DFT results

Task: estimate the GGA-PBE result for Fe2Co3PtNi2 (R3m) (remark: doubtful: the cell and its end members may not have kept one structure).
Answer: enthalpy of mixing ΔH_mix from the R3m end members FeCo2Ni and FePt2Ni 44.06 meV per atom